compound  space group  case  method  remark  result
4H-SiC  P63mc  Si–H defect pair (Si_C–H_i), at the h site of C, total magnetic moment 1 μ_B for q = 0 and 0 μ_B for q = -1, metastable configuration for q = -1  r²SCAN + one-dimensional multiphonon theory with HSE06 coupling  one charge is never the lowest (negative U); other routes probably dominate; such values missed their lab check badly, and real capture can be far faster  hole capture cross section by direct multiphonon emission at room temperature for the defect in charge state -1 8e-16 cm²
alpha-Al2O3  R-3c  Si incorporated on the Al sublattice (SiAl), total spin moment of 0 μB in the -1 charge state and 1 μB in the -2 charge state  HISS + one-dimensional multiphonon theory with HSE06 coupling  it has rearranged away from the named sites; such values missed their lab check badly, and real capture can be far faster  electron trapping cross-section at room temperature, direct multiphonon mechanism, trap charge -1 before capture 2e-22 cm²
m-HfO2  -  Y–vacancy defect pair (YHf–VO), 3-fold Hf-coordinated O site, mean distance 2.08 Å, total magnetic moment 0 μB for q = +1 and 1 μB for q = 0, metastable configuration for q = 0  DD-r²SCAN + one-dimensional multiphonon theory with HSE06 coupling  such values missed their lab check badly, and real capture can be far faster  electron trapping cross-section at room temperature, direct multiphonon mechanism, trap charge +1 before capture 8.9e-16 cm²
quartz (SiO2)  P3221  P–H defect pair (P_Si–H_i), total spin moment of 0 μB in the 0 charge state and 1 μB in the -1 charge state  HSE06 + one-dimensional multiphonon theory  one charge is never the lowest (negative U); one vibration describes it poorly; such values missed their lab check badly, and real capture can be far faster  electron trapping cross-section at room temperature, direct multiphonon mechanism, trap charge 0 before capture 5.8e-24 cm²; electron trapping cross-section at 450 K, direct multiphonon mechanism, trap charge 0 before capture 3.2e-21 cm²; electron trapping coefficient at room temperature via direct multiphonon emission, trap charge state 0 prior to capture 9.7e-17 cm³/s
wurtzite GaN  -  Fe–vacancy defect pair (FeGa–VN), total spin moment of 4 μB in the +2 charge state and 5 μB in the +1 charge state  HSE06 + one-dimensional multiphonon theory  such values missed their lab check badly, and real capture can be far faster  hole capture cross section by direct multiphonon emission at room temperature for the defect in charge state +1 4.4e-18 cm²; hole capture cross section by direct multiphonon emission at 150 K for the defect in charge state +1 1e-18 cm²; hole capture cross section by direct multiphonon emission at 450 K for the defect in charge state +1 7.9e-18 cm²; nonradiative hole capture coefficient at room temperature, direct multiphonon emission, for a centre initially in charge state +1 4.4e-11 cm³/s; activation energy of the hole capture cross section near 300 K for charge state +1 0.04 eV
cubic InP  F-43m  Bi incorporated on the In sublattice (BiIn), total spin moment of 1 μB in the +1 charge state and 0 μB in the 0 charge state  DD-r²SCAN + one-dimensional multiphonon theory with HSE06 coupling  other routes probably dominate; such values missed their lab check badly, and real capture can be far faster  electron trapping cross-section at room temperature, direct multiphonon mechanism, trap charge +1 before capture 1.3e-18 cm²
rock-salt MgO  -  Pt incorporated on the Mg sublattice (PtMg), total spin moment of 1 μB in the +1 charge state and 2 μB in the 0 charge state  r²SCAN + one-dimensional multiphonon theory with HSE06 coupling  the carrier changes its orbital on the way; other routes probably dominate; such values missed their lab check badly, and real capture can be far faster  electron trapping cross-section at room temperature, direct multiphonon mechanism, trap charge +1 before capture 3.4e-20 cm²
cubic BAs  -  H interstitial (H_i), net spin moment: 1 μB for charge 0, 0 μB for charge -1, metastable defect configuration for charge 0  r²SCAN + one-dimensional multiphonon theory with HSE06 coupling  from an extrapolated curve; other routes probably dominate; near or past the s-wave limit, so it only shows fast capture; such values missed their lab check badly, and real capture can be far faster  hole capture cross section by direct multiphonon emission at room temperature for the defect in charge state -1 1.2e-13 cm²